Ag2Al2Se3S (C2), v_Al by HSE06 hybrid DFT -> transition level ε(2-/3-) measured from the VBM 1.62 eV, transition level ε(2-/3-) measured down from the CBM 0.88 eV
C3H12NNaO8P2 (P-1), N vacancy by r2SCAN+rVV10 with HSE06 band edges (remark: further charges may be stable) -> transition level ε(+/-) measured from the VBM 2.58 eV, transition level ε(+/-) measured down from the CBM 4.09 eV
Cd4Te3Se (R3m), Li_Cd, Wyck. 3a, frac. coords. 0 0 0 by r2SCAN+rVV10 with HSE06 band edges -> acceptor ionization energy (0/-) 0.07 eV, transition level ε(0/-) measured down from the CBM 1.12 eV
BiInTeS2 (P21/m), v_Bi by r2SCAN+rVV10 with HSE06 band edges (remark: further charges may be stable) -> transition level ε(3+/+) measured from the VBM 0.47 eV, transition level ε(3+/+) measured down from the CBM 1.14 eV, transition level ε(+/-) measured from the VBM 0.69 eV, transition level ε(+/-) measured down from the CBM 0.92 eV, transition level ε(-/3-) measured from the VBM 0.84 eV, transition level ε(-/3-) measured down from the CBM 0.77 eV
NaDySe2 (R-3m), H_i by HSE06 hybrid DFT (remark: 4f levels left out) -> transition level ε(+/-) measured from the VBM 1.49 eV, transition level ε(+/-) measured down from the CBM 1.12 eV
AgScP2S6 (P-31c), interstitial H by HSE06 hybrid DFT -> transition level ε(+/-) measured from the VBM 1.65 eV, transition level ε(+/-) measured down from the CBM 1.31 eV
SrCa5S6 (C2/m), N_S, Wyckoff position 8j (0.24, 0.33, 0.75) by HSE06 hybrid DFT -> transition level ε(2+/0) measured from the VBM 0.89 eV, transition level ε(2+/0) measured down from the CBM 2.53 eV, acceptor ionization energy (0/-) 1.48 eV, transition level ε(0/-) measured down from the CBM 1.94 eV
La4Zr3O12 (P1), Zr_i by DD-RSH-CAM -> transition level ε(4+/3+) measured from the VBM 4.51 eV, transition level ε(4+/3+) measured down from the CBM 2.06 eV, transition level ε(3+/2+) measured from the VBM 4.86 eV, transition level ε(3+/2+) measured down from the CBM 1.70 eV, transition level ε(2+/+) measured from the VBM 4.95 eV, transition level ε(2+/+) measured down from the CBM 1.62 eV
CaGa2As2 (R-3m), v_Ga by r2SCAN with HSE06 band edges (remark: further charges may be stable) -> acceptor ionization energy (0/-) 0.01 eV, transition level ε(0/-) measured down from the CBM 0.39 eV, transition level ε(-/2-) measured from the VBM 0.02 eV, transition level ε(-/2-) measured down from the CBM 0.37 eV, transition level ε(2-/3-) measured from the VBM 0.05 eV, transition level ε(2-/3-) measured down from the CBM 0.34 eV
zinc-blende InAs (F-43m), Nb on In's site by r2SCAN+rVV10 with HSE06 band edges -> transition level ε(2+/+) measured from the VBM 0.13 eV, transition level ε(2+/+) measured down from the CBM 0.29 eV, transition level ε(+/0) measured from the VBM 0.39 eV, donor ionization energy (+/0) 0.04 eV
MgZnSe2 (P-4m2), Mg on Zn's site by DD-RSH-CAM -> transition level ε(2+/0) measured from the VBM 0.16 eV, transition level ε(2+/0) measured down from the CBM 3.56 eV
GaP, Cd_Ga–v_Ga center by HSE06 hybrid DFT (remark: Cd_Ga–v_Ga can rearrange into a lower defect) -> transition level ε(2-/3-) measured from the VBM 1.36 eV, transition level ε(2-/3-) measured down from the CBM 0.87 eV, transition level ε(3-/4-) measured from the VBM 1.69 eV, transition level ε(3-/4-) measured down from the CBM 0.55 eV
ε-InSe, v_Se, 2i site at (2/3, 1/3, 0.16) by r2SCAN+rVV10 with HSE06 band edges -> acceptor ionization energy (0/-) 1.03 eV, transition level ε(0/-) measured down from the CBM 0.12 eV
MgBeSn2P4 (I-4), v_P by r2SCAN with HSE06 band edges -> transition level ε(+/0) measured from the VBM 0.55 eV, donor ionization energy (+/0) 1.33 eV, acceptor ionization energy (0/-) 0.96 eV, transition level ε(0/-) measured down from the CBM 0.91 eV
Ba2BiInS5 (Cmc21), Sn on Bi's site by r2SCAN+rVV10 with HSE06 band edges (remark: further charges may be stable) -> transition level ε(+/-) measured from the VBM 1.34 eV, transition level ε(+/-) measured down from the CBM 0.94 eV
orthorhombic Y2TiO5 (Pnma), Al_Ti by HSE06 hybrid DFT -> transition level ε(+/0) measured from the VBM 0.83 eV, donor ionization energy (+/0) 4.36 eV, acceptor ionization energy (0/-) 0.94 eV, transition level ε(0/-) measured down from the CBM 4.25 eV
As2O5 (P212121), S on O's site, site 4a at 0.21 0.22 0.25 by HSE06 hybrid DFT -> transition level ε(+/0) measured from the VBM 1.14 eV, donor ionization energy (+/0) 2.62 eV
HgBeS2 (Pna21), S_i by HSE06 hybrid DFT -> transition level ε(2+/0) measured from the VBM 0.79 eV, transition level ε(2+/0) measured down from the CBM 1.78 eV
Dy2O3 (Ia-3), As on Dy's site, site 8a at 0 0 0 by HSE06 hybrid DFT (remark: 4f levels left out) -> transition level ε(2+/0) measured from the VBM 2.42 eV, transition level ε(2+/0) measured down from the CBM 3.07 eV, transition level ε(0/2-) measured from the VBM 4.38 eV, transition level ε(0/2-) measured down from the CBM 1.10 eV
Ca5Ga6O14 (Cmc21), v_O, Wyckoff site 8b, x = 0.16, y = 0.15, z = 0.91 by DD-RSH-CAM (remark: further charges may be stable) -> transition level ε(2+/0) measured from the VBM 4.38 eV, transition level ε(2+/0) measured down from the CBM 2.42 eV
SrMgB2O5 (P21/c), Li_Mg by r2SCAN with HSE06 band edges (remark: further charges may be stable) -> acceptor ionization energy (0/-) 1.90 eV, transition level ε(0/-) measured down from the CBM 4.72 eV
SrZn2(AsO4)2 (P21/c), Li_Sr by HSE06 hybrid DFT -> transition level ε(+/-) measured from the VBM 1.02 eV, transition level ε(+/-) measured down from the CBM 4.06 eV
α-SnO (P4/nmm), Li_i by r2SCAN+rVV10 with HSE06 band edges -> transition level ε(+/0) measured from the VBM 0.26 eV, donor ionization energy (+/0) 0.01 eV
TeSe2 (R-3m), Dy on Te's site by r2SCAN+rVV10 with HSE06 band edges (remark: 4f levels left out) -> acceptor ionization energy (0/-) 0.00 eV, transition level ε(0/-) measured down from the CBM 0.41 eV